Crystal  Symmetry  Theory  Volume [Å³ per atom]
TlYO2Br2  Pmmn, no. 59  r²SCAN+rVV10  23.4
Na2SiTeO6  R3  r²SCAN  11.4
RbPd2  Fd-3m, no. 227  r²SCAN+rVV10  20.7
Zr2AsS2  R-3m, no. 166  r²SCAN  22.6
ordered Sr0.25Ca0.75O  I4/mmm, no. 139  r²SCAN  14.7
NbO2Br  Pbcm, no. 57  r²SCAN+D4  17.6
Er4VHO3(C2O4)2(HPO3)3·8H2O  P1  r²SCAN  10.3
Pt4AgGe  P-1  r²SCAN+rVV10  15.4
Mg5Co  P63/mmc  r²SCAN  20.4
Ca3SbAs  Pnma, no. 62  r²SCAN  29.6
NaCa2PdH5  I4/mcm  r²SCAN  13.0
Y6Th2N7  Fm-3m, no. 225  r²SCAN+rVV10  16.5